VCr2GaB4 [Pmmm]; PBEsol; electronic DOS in a window of about ±0.2 eV centered on the Fermi energy: 0.472 states/eV per atom; G_VRH: 156.8 GPa; Young's modulus (Voigt–Reuss–Hill average): 391.4 GPa; ν (Hill average): 0.248; polycrystalline longitudinal sound velocity: 8.542 km/s; polycrystalline shear wave velocity: 4.942 km/s
TiNb3Pd12 [P-3m1], in the Zr3TiPd12 lattice; HSE03; calculated bandgap: 0.00 eV
Mg3Y3PtCuAl [P-6]; MACE-MPA-0 (machine-learned potential); heat of formation: -0.52 eV/atom
Fe2Pt3Ni2 [C2/m]; PBEsol; calculated bandgap: 0.00 eV
Ru2Pt2PdMn2Ni [C2/m]; LDA; total magnetic moment per atom: 0.68 Bohr magnetons per atom
Hf5Ti3W6 [Pm]; r2SCAN; average W-site bond length (14 nearest neighbors): 3.043 angstrom
MgHg5S3Te3 [P3m1]; TPSSh; calculated bandgap: 0.00 eV
NbPtSSe3 [P3m1]; LDA; volume: 20.0 Å^3/atom
Y3CuSnSe7 [P63]; r2SCAN; D_calc: 5.666 g/cm3; nearest-neighbor distance averaged over all atoms: 2.546 angstrom; length of lattice vector a: 10.20 angstrom; cell parameter along the c axis: 6.514 angstrom; average Y-site bond length (9 nearest neighbors): 3.122 angstrom; vs lab value: density = 5.8564 g/cm³ (hexagonal, calculated from X-ray cell), a = 10.127, c = 6.359 Å (hexagonal)
C2H6Br5SeTa [Cmc21], +1.6% biaxial strain in the (100) plane, other dimensions held; optB88-vdW; hole conductivity effective mass (directional harmonic mean): 2.747 m_e
PbTe [P63/mmc], -1% [0001] uniaxial strain; MACE-MPA-0 (machine-learned potential); strain energy per atom: 0.562 meV/atom; uniaxial normal stress (compression negative): -0.503 GPa
NaGaCr2O8 [C2/m]; r2SCAN; volume: 13.1 Å^3/atom
Ru7Ge4 [Imm2]; PBEsol; electronic DOS in a window of about ±0.4 eV centered on the Fermi energy: 0.871 states/eV per atom
Sr4Bi2Se [I4/mmm]; PBEsol; heat of formation: -1.12 eV/atom
Li2MnGeSe4 [I-42m], moments aligned ↑↑↓; PBEsol; total magnetic moment per atom: 0.21 Bohr magnetons per atom
TiMo2S8 [P-3m1]; GFN1-xTB (tight binding); electron band mass: 1.62 m_e